DFT results

Compound; System; Theory; Remark; Result
O-terminated TiN(111) (1 ML of O on the sites of the next N layer, with H on one third of the O atoms); "S atom (in F4S, which has no bond to the surface; bonded to 4 F) of reacted SF6 (split into F4S (with no bond to the surface) and 2 × F (on Ti)), coverage 1.08 per nm²"; PBEsol ΔSCF on r2SCAN+rVV10 geometries; "its lab check passed, but had no case like this; an idealized termination; other products may be lower; a charge-transfer final state, so the main line may lie higher"; core-level S 2p3/2 binding energy (from the Fermi level, calibrated to one measured line) 168.14 eV
amorphous SiO₂ bearing 4.1 OH groups per square nanometer; "S atom (in C2H5S; bonded to C, and to Si of the surface) of the adsorbed product of the step OH* + EtSH → SEt* + H2O, coverage 0.69 per nm²"; PBEsol ΔSCF on r2SCAN+rVV10 geometries; "its lab check passed, but had no case like this; one small patch, and a learned potential made the glass; the surface is metastable, as it has a lower form; the product may have lower forms"; core-level S 2p3/2 binding energy (from the vacuum level of the adsorbate-free surface, calibrated to one measured line) 168.39 eV
clean (110) surface of molybdenum; "S atom (in CH3OS; bonded to O and C, and to 2 Mo of the surface) of reacted MeSO3H (split into CH3OS (on Mo), O (on Mo) and OH (on Mo)), coverage 0.89 per nm²"; r2SCAN ΔSCF on r2SCAN+rVV10 geometries; "its lab check passed, but had no case like this; other products may be lower"; core-level S 2p3/2 binding energy (from the Fermi level, calibrated to one measured line) 164.38 eV
clean (111) surface of iridium; S atom (bonded to 3 Ir of the surface) of adsorbed atomic S, coverage 0.98 per nm²; PBEsol ΔSCF on r2SCAN+rVV10 geometries; -; core-level S 2p3/2 binding energy (from the Fermi level, calibrated to one measured line) 162.18 eV